We ran PET-MAD-S 1.6 (machine-learned potential) on hexagonal CaMgSbH in #187 and found that its elastic Debye temperature is 268.1 K.
We ran PET-MAD-S 1.6 (machine-learned potential) on tetragonal MgCdAt₄ in #82 (1 + 1 superlattice) (remark: doubtful: it relaxed to a cell whose proportions differ from the given one's by over 8%) and found that its elastic Debye temperature is 79.15 K.